DFT-r2SCAN gives Eu2SbI [R-3m] a bulk modulus B of 24 GPa.
DFT-PBEsol gives La$_{3}$PtSi$_{2}$ [Pnma, orthorhombic] a cell volume per atom of 25.4 A^3/atom.
DFT-r2SCAN predicts that the (4 0 $\bar{1}$) surface plane of VW$_{2}$Mo$_{2}$ [C2/m, monoclinic] has a WF of 4.68 eV.
strained cells' levels (r²SCAN, without spin-orbit coupling) gives CuZn$_{2}$AlS$_{4}$ [I$\bar{4}$2m, tetragonal] a deformation potential constant E$_{1}$ for electrons of 6.6 eV.
DFT-HSE06 gives AgPN$_{2}$ [I$\bar{4}$2d, tetragonal] a magnetic moment of 0.00 μ_B/atom.
r²SCAN+rVV10 gives KAg2AsO4 [I-42m] a magnetic moment of 0.00 μ_B/atom.
r²SCAN+U predicts that Cu$_{3}$Ti$_{4}$O$_{12}$ [Immm, orthorhombic] has a shear modulus G of 112 GPa and an elastic modulus of 289 GPa.
phonons alone in r²SCAN, at 300 K gives Ti$_{5}$Al$_{2}$C$_{3}$ MAX phase a conduction-electron mean free path at 300 K calculated with r2SCAN plus any correction for spin-orbit interaction of 12.4 nm and a ρ$_{ph}$(300 K) from r2SCAN with any SOC correction of 15.78 μΩ-cm.
DFT-r2SCAN gives NaPt$_{3}$Ga$_{2}$ [P6/mmm, hexagonal] a cell volume per atom of 17.6 A^3/atom.
DFT-r2SCAN predicts that the (1 1 4) surface plane of Y$_{11}$Ge$_{10}$ [I4/mmm, tetragonal] has a surface formation energy of 1.15 J/m².
Boltzmann equation in r²SCAN+rVV10 gives YSb3Se6 [P21/m] (temperature: 300) a κ$_{l}$,avg (300 K, phonon BTE, r2SCAN) of 1.25 W/mK, a minimum over directions of the lattice thermal conductivity (LTC) at 300 K using r²SCAN with a dispersion correction of 0.61 W/mK, a r2SCAN+rVV10 anisotropy ratio (max/min) of the lattice thermal conductivity at 300 K of 3.83, a mean phonon Γ/ω (r2SCAN+vdW, 300 K) of 3.7 % and a relative coherence contribution to the lattice thermal conductivity at 300 K (BTE, r2SCAN) of 19.09 %.
DFT-HSE06 predicts that BaMg3GeN4 [Cm] has a phonon thermal conductivity along a at 300 K from the BTE with HSE06 force constants of 5.84 W/mK, a κ$_{L}$ along b at 300 K (BTE, HSE06) of 10.28 W/mK, a c-axis κ$_{l}$ at T = 300 K obtained by solving the BTE at the HSE06 level of 5.50 W/mK, a cutoff MFP giving half of the total lattice thermal conductivity at 300 K by the BTE with the HSE06 hybrid functional of 48.7 nm, an average lattice thermal conductivity without isotope scattering at 300 K from the Boltzmann transport equation using HSE06 of 7.13 W/mK and a Γ$_{4ph}$/Γ$_{total}$ of heat-carrying modes (300 K, BTE, HSE06) of 5.2 %.
harmonic phonons in HSE06 (as a correction to r²SCAN's) gives rock salt barium oxide a HSE06 mean phonon frequency ⟨ω⟩ of 158 cm^-1, a ZPE (HSE06) of 29.4 meV/atom, an ω$_{min}$ of primitive-cell-doubling phonons (HSE06, negative if imaginary) of 57.8 cm^-1 and an upper limit of the phonon spectrum calculated with HSE06 of 404 cm^-1.
DFT-r2SCAN predicts that KGe2N3 [Cmc21] has an ion-clamped dielectric constant (r²SCAN) of 4.86.
In the lab, Cu2ZnGeSe4 (phase not stated) shows a thermal conductivity of 3.21 W/(m K) (300 K). Boltzmann equation in r²SCAN predicts that stannite copper zinc germanium selenide [I$\bar{4}$2m, tetragonal] (remark: without scattering by electrons) has a lattice thermal conductivity anisotropy ratio κ$_{max}$/κ$_{min}$ at 300 K (BTE, r2SCAN) of 1.15, a κ$_{lat}$ along the lowest-conductivity axis (T = 300 K, BTE, r²SCAN) of 6.29 W/mK and an orientationally averaged κ$_{lat}$ at 300 K from r2SCAN of 6.92 W/mK.
strained cells' stresses (r²SCAN+rVV10) predicts that GeSiO$_{3}$ [R$\bar{3}$, rhombohedral] has a P-wave modulus M as provided to AMSET of 122 GPa.
Boltzmann equation in r²SCAN+U predicts that SrCu(TeO$_{3}$)$_{2}$ [C2/c, monoclinic] has a relative contribution of phonon coherences to the lattice thermal conductivity at 300 K (BTE, r2SCAN+U) of 11.97 % and a mean relative phonon linewidth at 300 K (r2SCAN+U) of 2.6 %.
r²SCAN+rVV10 predicts that Sc$_{5}$Sb$_{4}$Te [C2/m, monoclinic] has a magnetic moment of 0.00 μ_B/atom.
DFT-r2SCAN predicts that SrCaFeTaO6 [P21] has a magnetic moment of 0.00 μ_B/atom.
r²SCAN+U predicts that Mn$_{5}$O$_{8}$ [C2/m, monoclinic] has a theoretical Kane energy at the minimum direct band gap of 0.22 eV, a theoretical absorption onset relative to the band gap of 0.06 eV, a Δn(589 nm) of 0.615 and a refractive index n (λ = 589 nm) of 3.17.
DFT-r2SCAN predicts that GdAsTe [Pnma, orthorhombic] has an E$_{f}$ of -1.35 eV per atom.
r²SCAN+rVV10, from the optical spectrum gives hexagonal Pd2Ge [P-62m] an intraband plasma frequency of 4.89 eV.
derived from AMSET without the carriers' screening of phonons (r²SCAN's bands fitted to HSE06's, with spin-orbit coupling), and from the phonons' Boltzmann equation (r²SCAN+rVV10) gives gamma-indium(III) selenide a peak p-type ZT at 600 K with the lattice thermal conductivity scaled from 300 K of 0.244.
r²SCAN+U gives Sr$_{3}$ScCrO$_{6}$ [R$\bar{3}$c, rhombohedral] a r2SCAN+U BTE phonon MFP at 50% thermal conductivity accumulation at 300 K of 19.8 nm and a four-phonon scattering fraction for heat-carrying modes at 300 K from the Boltzmann transport equation with r2SCAN+U of 6.2 %.